Computed values

compound	case	functional	remark	result
amorphous Si3N4 with 4.3 NH2 and 4.3 NH per nm²	reaction N-H* + BuCHCH2 → N-(BuCHCH2·H)* (BuCHCH2 = 1-hexene), 1.16 nm² cell	ωB97M-V//r2SCAN+rVV10	not checked against measurements; its edge-sharing tetrahedra may be unusually reactive; one patch of a glass that a learned potential made; the slab has a lower form	reaction energy from the separated reactants to the adsorbed products -1.12 eV
metal-insulator-metal structure with Pt(111) electrodes and an amorphous ZrO2 dielectric	model's 3 Zr atoms bonded to eight O in the amorphous ZrO2 in a stack	PBEsol on r2SCAN geometries	atoms' shifts narrowly missed their lab check; one small model of the interface; the shift's zero is unsure by a few tenths of an eV	Zr 3d ΔBE (initial state, mean) vs. the a-ZrO2 average at 3–5.5 Å from the metal -0.27 eV; minimum initial-state Zr 3d binding energy minus the mean value in the amorphous ZrO2 layer 3–5.5 Å from the metal -0.50 eV; maximum initial-state ΔEB(Zr 3d) relative to the mean EB at 3–5.5 Å from the metal in amorphous ZrO2 0.16 eV
interstitial oxygen at an asymmetric 22° grain boundary in hexagonal close-packed ruthenium, boundary planes (10 -9 -1 7)/(5 -11 6 7)	site ranked 2 of 136 by stability with a machine-learned interatomic potential (1 = most stable), 0.84 solute atoms/nm²	RPBE	not checked against measurements	ΔE_seg (reference: solute at its most stable site in bulk Ru, negative = favourable) -2.31 eV
gas-phase dissociative electron attachment e⁻ + BH2(NEtMe) → BH(NEtMe) + H⁻	-	PBE0-D3(BJ)//ωB97X-D3(BJ)	not checked against measurements	0 K thermochemical threshold energy 3.75 eV
reaction 1/2 [Al(N(CH3)2)3]2(g) + 1/3 [CuI]3(g) → Cu(s) + Al(N(CH3)2)2I(g) + CH3NCH2(g) + 1/2 H2(g)	-	rev-vdW-DF2	this method missed its lab check, putting depositions too far uphill	ZPE-uncorrected reaction energy (electronic energies only) 1.49 eV; free energy of reaction, ΔGr, at 200 °C and a partial pressure of 1 bar for each gas -0.04 eV; free energy of reaction, ΔGr, at 300 °C and a partial pressure of 1 bar for each gas -0.31 eV; free energy of reaction, ΔGr, at 400 °C and a partial pressure of 1 bar for each gas -0.59 eV
isolated neutral F–Lu atom pair	energies in the center-of-mass system, collision at zero impact parameter, lowest state found	scalar-relativistic CCSD(T)	not checked against measurements	turning-point distance for a collision energy of 1 eV 1.398 Å; turning-point distance for a collision energy of 3 eV 1.360 Å; turning-point distance for a collision energy of 10 eV 1.263 Å; turning-point distance for a collision energy of 30 eV 1.104 Å; turning-point distance for a collision energy of 100 eV 0.883 Å; turning-point distance for a collision energy of 300 eV 0.687 Å
Gd/Ta co-substituted Hf0.5Zr0.5O2 (monoclinic, P21/c) with cation fractions of 3.12% and 3.12%, respectively	zero stress, one Hf15Zr15GdTaO64 special quasirandom structure (SQS)	r2SCAN+rVV10	-	beta angle of the monoclinic unit cell 99.1 degrees; V/N_cation 34.73 Å³
one Ag atom filling a single Cu vacancy 1.0 Å beneath the Al-terminated (001) facet of CuAl2 (θ)	-	r2SCAN+rVV10 on rescaled rev-vdW-DF2 geometries	the same calculation in rev-vdW-DF2 missed its lab check on pure metals	substitutional formation energy E_form (Ag supplied by solid silver, Cu removed to solid copper) 0.56 eV; energy of segregation from the corresponding site 3.5 Å deep to this site (negative if favorable) -0.41 eV
third transition state in the aqueous cleavage of the B-O bond of B(OH)2-OSi(OH)3 (a cluster model of borosilicate glass) by H2PO4⁻	3 further explicit waters, etchant at 1 mol/L, associative path; at this point: B-O breaks	ωB97M-V/SMD//B3LYP-D4	-	B(central)–O(leaving) Wiberg index 0.33; intrinsic atomic orbital partial charge on the central boron atom 0.90 e; leaving-oxygen IAO charge -0.82 e
clean GaAs(001) β2(2×4)	reaction PH2C(CH3)3(g) → PHC(CH3)3* + H* (dissociative adsorption; PHC(CH3)3 goes to the Ga atom and H to the As atom) at a threefold atom at the trench's edge and the dimer atom that it bears (bare Ga and bare As), surface supercell of 2.55 nm²	r2SCAN+rVV10	-	bond distance of the new P-Ga bond in the product state 2.34 Å; bond distance of the new H-As bond in the product state 1.51 Å
OH-terminated α-cristobalite SiO2(101), 4.9 single SiOH/nm²	reaction O-WCl4* + H2O → O-WCl3(OH)* + HCl (co-reactant's ligand exchange; following O-H* + WCl5 → O-WCl4* + HCl; the grafted W is bonded to one O and one OH of the surface), surface supercell of 1.63 nm²	r2SCAN+rVV10	this method missed its lab check on barriers; the saddle may be that of another motion	transition-state energy relative to the adsorbed state 1.11 eV; energy of the transition state above the separated reactants -0.24 eV; reverse barrier from the adsorbed products 0.00 eV; overall reaction barrier, maximum energy rise from any state to a subsequent state, including product desorption 1.56 eV
amorphous Ga2O3	Ga atom (neighbours O at 1.89, 1.89, 1.98 and 2.09 Å; H at 1.60 Å; nearest metal Ga at 2.85 Å; 1.6 Å from the defect) at an O vacancy holding one H (charge -1; as H on metal; the missing O was bonded to 3 Ga; nearest metals Ga at 1.7 Å, Ga at 1.8 Å, Ga at 2.5 Å, Ga at 3.0 Å and Ga at 3.7 Å)	r²SCAN	not checked against measurements; a learned potential made the glass; metals trap two of the electrons, and in HSE06 such forms are almost never as stable as charge +1; without the cell's charged background, about 0.2 eV higher per unit of positive charge; with the core hole its sign may differ	initial-state Ga 1s binding energy relative to the average for gallium in the defect-free film 0.02 eV; initial-state chemical shift of the Ga 1s XPS binding energy from the same atom's defect-free value -0.18 eV
bare Mo(110)	reaction MoCl5 → MoCl4* + Cl* at a full inhibitor layer of methanesulfonic acid (bound by MeSO3H → CH3SO3* + ½ H2; 5.9 per nm²), 1.54 nm² cell, gas at 10 Pa	transition-state theory on r2SCAN+rVV10	not checked against measurements; each molecule is taken to wait as the bound ion; the adsorbed precursor is ionized, so this holds only at about one per cell; the inhibitors move aside, over an unknown barrier; with estimated vibrations	lg(A/s⁻¹) for the forward reaction of the adsorbed reactant, T = 400 °C 12.0; base-10 logarithm of the unimolecular rate constant from the adsorbed state in s⁻¹ at 400 °C -9.3
reaction Mo((CH3)3CN)2(N(CH3)2)2(NH3)* → Mo((CH3)3CN)2(N(CH3)2)(NH3)* + N(CH3)2* on Mo/N-terminated β-Mo2N(001)	-	harmonic transition-state theory on r2SCAN+rVV10//rev-vdW-DF2	the same calculation in rev-vdW-DF2 missed its lab check on barriers; the program warned about an electronic state	decadic logarithm of the forward rate coefficient in s⁻¹ at 200 °C 4.9; decadic logarithm of the forward rate coefficient in s⁻¹ at 300 °C 6.4; decadic logarithm of the forward rate coefficient in s⁻¹ at 400 °C 7.5; log10 of the reverse rate coefficient in s⁻¹ per surface site at 300 °C, for unit coverages of the reacting species 1.4
ZrO2 with the monoclinic P21/c structure and 6.25% cationic substitution by Si	epitaxially strained to the (001) plane of the polar phase at -2% biaxial strain, in its own lowest-energy orientation, single Zr30Si2O64 SQS	r2SCAN+rVV10	the monoclinic phase is strongly distorted	theoretical density 5.750 g cm⁻³; effective polar phonon frequency 358 1/cm
the gas-phase dissociative electron attachment e⁻ + AlCl2(NHMe) → AlCl(NHMe) + Cl⁻	-	CCSD(T)//ωB97X-D3(BJ)	not checked against measurements	0 K thermochemical threshold energy 1.58 eV